Computed values

Within r2SCAN+rVV10, a neutral vacant zinc site in Mg1 Te3 Zn2 (space group #9) is found to have a total magnetic moment difference (cell with one vacancy minus perfect cell) of 0.00 μ_B. A neutral vacant gallium site in ordered GaSb0.125As0.875 (space group #216) was studied in r²SCAN, where its total magnetic moment difference (cell with one vacancy minus perfect cell) equals 0.00 μ_B. Within r2SCAN+rVV10, a neutral vacant magnesium site in ordered Mg0.75Hg0.25Te (space group #215) is found to have a total magnetic moment difference (cell with one vacancy minus perfect cell) of 0.00 μ_B. Within r²SCAN, a neutral vacant platinum site in Ca3 Pt2 Zn1 (space group #62) is found to have a total magnetic moment difference (cell with one vacancy minus perfect cell) of 0.00 μ_B. Within r²SCAN, a neutral vacant nitrogen site in Hf3 N2 O3 (space group #63) is found to have a total magnetic moment difference (cell with one vacancy minus perfect cell) of 1 μ_B. Within HSE, a neutral S vacancy in wurtzite-stannite Cu2ZnGeS4 (space group Pmn21) is found to have a total magnetic moment difference (cell with one vacancy minus perfect cell) of 0.00 μ_B. A neutral vacant oxygen site in B2 Ge1 Mg1 O6 (space group #148) was studied in r²SCAN, where its total magnetic moment difference (cell with one vacancy minus perfect cell) equals 0.00 μ_B. A neutral vacant oxygen site in Mn1 O11 P4 (space group #2) was studied in r2SCAN+U, where its total magnetic moment difference (cell with one vacancy minus perfect cell) equals 0.00 μ_B.